First-principles data

Within DFT-HSE06, Si on As's site next to Zn on Ga's site in zinc-blende GaAs (space group F-43m) (charge -1, spin 1/2, about C3v symmetry, nucleus: As with 1 Zn at 2.43 Å and 3 Ga at 2.43 to 2.44 Å, 4.02 Å from the atom with the most spin, mean of 3 alike) (remark: the isotropic part lacks core polarization; in a test radical the isotropic part was over 25% off the all-electron value) is found to have a ⁷⁵As A-tensor principal value closest to zero of 11.2 MHz, an intermediate-magnitude principal value of the ⁷⁵As hyperfine tensor of 13.0 MHz and a ⁷⁵As hyperfine principal component Azz (largest in magnitude) of 51.8 MHz.